Computed values

formula & space group & functional & result \\
\hline
La4Si2Sb & I-42d & r2SCAN meta-GGA & states at Fermi level with spin-orbit coupling 0.93 per eV per atom \\
ZrNb5Ru6 & P2/m & r2SCAN meta-GGA & calculated band gap 0.0 eV \\
Y3MgRu2 & P4/mmm & r2SCAN meta-GGA & states at the Fermi level 0.59 per eV per atom \\
MgCd(AsO4)F & C2/c & r2SCAN meta-GGA & distance to the next valence band 0.00 eV \\
SnTl4S4 & P2_1/c & r2SCAN+rVV10 shifted to the HSE06 gap & refractive index at 589 nm (at 20° from c) 3.14; refractive index at 589 nm (at 34° from a) 3.29; refractive index at 589 nm (along b) 3.30 \\
monoclinic copper oxyselenite & - & r2SCAN meta-GGA & bulk over shear modulus 2.03; longitudinal sound speed 4.42 km/s; transverse sound speed 2.41 km/s; mean sound speed 2.69 km/s; Debye temperature 344 K; minimum lattice thermal conductivity 0.95 W/(m K) \\
Al4CuRh5 & P4/mmm & r2SCAN meta-GGA & plasma frequency 4.01 eV; rms Fermi velocity 5.33 ×10⁵ m/s; resistivity times mean free path 17.6 ×10⁻¹⁶ Ω m²; lowest plasma frequency 2.89 eV; highest plasma frequency 4.46 eV; resistivity times mean free path along best axis 14.3 ×10⁻¹⁶ Ω m² \\
RhBaCsO3 & C2/m & HSE06 hybrid DFT & calculated band gap 1.9 eV \\
AlSb2Se2Cl4 & P-1 & r2SCAN+rVV10 & shear modulus 5.8 GPa; Young's modulus 15.3 GPa; Poisson ratio 0.32; density 3.63 g/cm³; hydrostatic bulk modulus 13.5 GPa; universal anisotropy index 2.7 \\
Nb3IBr7 & P3m1 & r2SCAN+rVV10 & volume 28 Å³/atom \\
YPO & Pnma & r2SCAN meta-GGA & shear modulus 102 GPa; Young's modulus 243 GPa; Poisson ratio 0.20; density 5.18 g/cm³; hydrostatic bulk modulus 133 GPa; universal anisotropy index 0.24 \\
KNd(SO4)2 & P-1 & r2SCAN meta-GGA & elastic constant (C45) 3.9 GPa; elastic constant (C46) -4.5 GPa; elastic constant (C56) -13.5 GPa \\